Simulation summary

crystal  symmetry  system  theory  remark  result
Al3Ru2  I4/mmm  phosphorus diffusing interstitially, at the highest saddle for diffusion within the (001) plane, P next to 3 Al and 2 Ru, host Al displaced off the lattice sites  r2SCAN  -  minimum P-Al distance 2.08 Å; minimum P-Ru distance 2.12 Å; off-center displacement of P from the vacancy at the nearest ideal Al site 1.07 Å; jump length λ of the phosphorus atom 2.18 Å
amorphous In-Ga-Zn oxide (In:Ga:Zn = 3:1:1)  -  nearest metal to an H on metal at an O vacancy holding two H (charge 0)  LAK ΔSCF on r2SCAN geometries  not checked against measurements; a learned potential made the glass; some sites aren't minima in HSE06; some sites include a lasting rearrangement of the glass  Zn 2p ⟨ΔE_b⟩ over 7 Zn sites (zero at the mean Zn binding energy of the film without defects) 0.07 eV; lowest Zn 2p binding energy shift among 7 Zn sites with respect to the Zn average in the defect-free film -0.26 eV; Zn 2p BE shift vs. the defect-free film's Zn mean (highest of 7 sites occupied by Zn) 0.53 eV; 1σ of the Zn 2p CLS (N = 7 sites with Zn as that atom) 0.26 eV
Co/Pd(111) (single adatom, B step, triangular microfacet)  -  -  transition-state theory on RPBE with PBEsol's prefactor  the same calculation in r2SCAN+rVV10 missed its lab check on barriers; the adatom is metastable, as it's lower once it enters or rearranges the surface; the slab's magnetism may be an artefact  terrace hopping rate per path at 25 °C 1.9e+10 s⁻¹; terrace hopping rate per path at 100 °C 5.2e+10 s⁻¹
Zn(C2H5)2* → Zn(C2H5)* + C2H5* on the Mo(110) surface with 2.3 (Cp) nm⁻² preadsorbed  -  1.75 nm² cell  harmonic transition-state theory on r2SCAN+rVV10//rev-vdW-DF2  the same calculation in rev-vdW-DF2 missed its lab check on clean surfaces' barriers; no saddle was found on the path; may be too fast, as any rise to the separated fragments isn't counted  log10 k_fwd (s⁻¹) at 200 °C 13.0; log10 k_fwd (s⁻¹) at 300 °C 13.1; log10 k_fwd (s⁻¹) at 400 °C 13.1; log10 of the probability of reaction per impinging gas molecule at 300 °C, provided the layer does not block it 0.0
the aqueous oxidation of the Ge-Ge bond of Ge(OH)F2-GeH3 (a cluster model of germanium) by HO2⁻  -  3 further explicit waters, etchant at 1 mol/L, multistep oxidation  ωB97M-V/SMD//B3LYP-D4  this method missed its lab check  electronic energy of the reactant complex relative to the isolated reactants -66.3 kJ mol⁻¹; electronic energy of the first transition state relative to the separated reactants (Ge-O forms and Ge-Ge breaks) -23.9 kJ/mol; electronic energy of the intermediate relative to the separated reactants (with the bond broken and nothing in its place) -105.1 kJ/mol; electronic energy of the post-reaction complex with respect to the separated reactants -499.9 kJ mol⁻¹
MoCl5 on the CH3-modified Mo3Si(110) slab (silicon termination, initial CH3 surface density 5.9 per nm²)  -  1.35 nm² cell  RPBE//rev-vdW-DF2  the same calculation in rev-vdW-DF2 missed its lab check on clean surfaces; the layer rearranges into a higher form than its reference, and a lower one may exist; it may split as it lands  weakening of adsorption relative to the clean surface (positive if weaker) 2.92 eV
monoclinic HfO2(-111) fluorinated to 18.3 F atoms/nm²  -  surface Hf atom (bonded to 4 F and 4 O; 2.2 Å below the adsorbate-free surface's top heavy atom) beside intact adsorbed MoF6, coverage 0.76 per nm²  r2SCAN on r2SCAN+rVV10 geometries  the surface is metastable, as it has a lower form; a bond of the surface opens  Bader atomic charge q(Hf) in the electronic ground state 2.73 e; QTAIM charge of Hf in the presence of the core hole, including the hole's charge 2.93 e
zinc-blende CdTe  F-43m  P on Te's site next to a vacancy of Te, charge +1, atom: Te with 4 Cd at 2.76 to 2.88 Å, 4.7 Å from the defect  PBEsol ΔSCF on r2SCAN geometries  such values missed their lab check, which had only other elements  Te 3d core-level shift (CLS) referenced to the ideal bulk crystal 0.38 eV
4H-CSi  P6_3mc  interstitial nickel (Ni(i)), 4H polytype, neutral  PBEsol (partly with r2SCAN force constants) + T-matrix  not checked against measurements; from a small supercell, whose images affect the defect strongly  lowest resonant phonon-scattering frequency, sharp or broad, from the scattering phase shifts 4.9 THz
amorphous In-Ga-Zn-O (In:Ga:Zn = 2:1:1)  -  In atom (neighbours O at 2.11, 2.18, 2.22, 2.32 and 2.50 Å; H at 1.75 Å; nearest metal In at 3.17 Å; 1.75 Å from the defect) at interstitial H (charge -1; as H on metal; nearest metals In at 1.8 Å, In at 2.1 Å, In at 2.8 Å, Ga at 3.1 Å and In at 3.2 Å)  LAK ΔSCF on r2SCAN geometries  not checked against measurements; a learned potential made the glass; usually not the lowest form at this charge; without the cell's charged background, about 0.2 eV higher per unit of positive charge  In 3d BE shift vs. mean In BE of the defect-free film -0.11 eV
Hf0.5Zr0.5O2 in the tetragonal P42/nmc structure with Se substituted on 6.25% of the anion sites  -  stress-free, one quasi-random Hf16Zr16O60Se4 cell  r2SCAN  not checked against measurements; the tetragonal cell is distorted, and is tetragonal only on average  tr(ε_∞)/3 5.33
α-cristobalite SiO2(101) with 4.9 single silanols per nm²  -  band of the torsion of OH bonded to Si (2 modes per cell) at the reacting site before the step Zr-O-H* + HfCl4 → Zr-O-HfCl3* + HCl (earlier: ZrCl4 binds at O-H and loses Cl as HCl, then H2O replaces the grafted group's Cl with OH, releasing HCl (three times)), 1.6 nm² cell  PBEsol  such values missed their lab check in r2SCAN+rVV10  intensity-weighted mean harmonic frequency 862 cm⁻¹
H2O* → OH* + H* on acac-precovered Rh(211) (1.7 acac/nm²)  -  1.78 nm² cell, acac: acetylacetonate  RPBE//rev-vdW-DF2  the clean surface's cell may differ in width  transition-state destabilisation relative to the clean surface, both energies referenced to the gas (positive = less stable) 0.05 eV
tetrakis(dimethylamido)titanium on clean Cu(100)  -  coverage 0.99 per nm², intact  r2SCAN+rVV10  this method missed its lab check  adsorption energy (negative if bound) -1.84 eV
intermediate in the aqueous cleavage of the Si-C bond of Si(OH)3-CH3 (a cluster model of a low-k organosilicate) by F⁻  -  1 further explicit water, etchant at 1 mol/L, associative path; at this point: adduct  B3LYP-D4/C-PCM  -  Si–C distance to the leaving group 1.880 Å; new Si–F bond length 1.809 Å; angle subtended at the central atom by the added group and the leaving group 89 °
alpha-Al2O3  R-3c  scandium atom occupying an aluminum lattice site (ScAl), in its lowest form at each charge  DD-r2SCAN  not checked against measurements  (1+/0) thermodynamic transition level above the valence band edge 1.11 eV; pressure coefficient of the energy separation from the VBM up to the (+1/0) level -12 meV/GPa; pressure dependence of the (+1/0) level depth below E_C, d(E_C − E_T)/dP 62 meV/GPa
diamond cubic Si  Fd-3m  pair made of a substitutional platinum impurity and a substitutional tin impurity (PtSi–SnSi), charge -1, spin 1/2, about C1 symmetry, nucleus: Si with 1 Pt at 2.31 Å and 3 Si at 2.33 to 2.37 Å, 2.31 Å from the atom with the most spin  HSE06  sensitive to the k-mesh; rough, as it's sensitive to the k-mesh; the isotropic part lacks core polarization  isotropic ²⁹Si hyperfine parameter A_iso -119 MHz; ²⁹Si dipolar hyperfine coupling T (A∥ = a_iso + 2T) -18.3 MHz
SnSiSSe monolayer of the SnS structure type whose top side carries Si and Se and whose bottom side carries Sn and S  -  relaxed from a polar start  LDA  not checked against measurements; another form is lower than the polar one  E_VBM − E_vac (top side) -4.695 eV; conduction band minimum relative to the top vacuum level -4.140 eV
transition state of the gas-phase reaction Ru(C2H5)Cp(CO)2 + C6H5OH → Ru(OC6H5)Cp(CO)2 + C2H6  -  singlet path, step 1 of 2; second reactant: a molecular model of a phenolic hydroxyl; surface modeled: an oxidised carbon mask, or a resist  ωB97X-D3(BJ)  -  Ru-C internuclear distance for the bond broken in going from reactants to products 2.37 Å; ruthenium-carbon bond order from Mayer analysis for the bond that the reaction breaks 0.52; H-O internuclear distance for the bond broken in going from reactants to products 1.50 Å; hydrogen-oxygen bond order from Mayer analysis for the bond that the reaction breaks 0.26; Ru-O bond distance (bond that forms during the reaction) 3.04 Å; Ru-O Mayer bond order (bond formed by the reaction) 0.06
a-GaZnO (Ga:Zn = 1:2)  -  Zn atom (bonded to 4 O; 2.67 Å from the defect) at an O vacancy holding two H (charge 0; as two H on metals; the missing O was bonded to 1 Ga and 3 Zn; nearest metals Zn at 2.0 Å, Ga at 2.2 Å, Zn at 2.3 Å, Zn at 2.3 Å and Ga at 3.3 Å)  r2SCAN  such values missed their lab check; a learned potential made the glass  zinc-67 quadrupolar coupling C_Q -15.9 MHz; quadrupolar asymmetry parameter η_Q 0.58
rhombohedral MoS2  -  indium atom occupying a molybdenum lattice site (InMo)  DD-RSH-CAM  a charge may not be stable; this method missed its lab check  (2-/3-) thermodynamic transition level below the conduction band edge 0.05 eV
a-InZnO (In:Zn = 1:3)  -  In atom (bonded to 6 O at 2.09 to 2.47 Å), defect-free, quenched sample 7  r2SCAN with semicore states  such values missed their lab check, which had only other elements; a learned potential made the glass; the sign means little, as η is near 1  ¹¹⁵In quadrupolar coupling constant C_Q 225 MHz
clean β-Si3N4(0001) slab  -  surface Si atom (bonded to 3 N, and to F of the adsorbate; 0.2 Å below the adsorbate-free surface's top heavy atom; Si-N 1.68 to 1.77 Å, Si-adsorbate F 1.57 Å; one of 3 alike) beside reacted octafluorocyclobutane (split into C4F5 (on N and Si) and 3 × F (on Si)), coverage 0.67 per nm²  PBEsol ΔSCF on r2SCAN+rVV10 geometries  its lab check passed, but had no case like this; the surface is metastable, as it has a lower form; other products may be lower  E_B(Si 2p3/2) (adsorbate-free surface E_vac = 0, calibrated to one experimental line) 106.56 eV; E_B(Si 2p3/2) − E_B(substrate Si 2p3/2) -0.16 eV
hydroxylated monoclinic ZrO2(001), with 7.5 bridging OH per nm²  -  band of the O-H stretch of hydrogen-bonded OH bonded to two Zr (the higher in wavenumber of 2 such; one mode per cell) at the reacting site after the step O-H* + MoO2Cl2 → O-MoO2Cl* + HCl, 1.1 nm² cell  r2SCAN+rVV10  such values missed their lab check in r2SCAN+rVV10; the product may have lower forms  harmonic normal-mode frequency 3441 cm⁻¹; harmonic frequency ω of the deuterated analog (D for H) 2505 cm⁻¹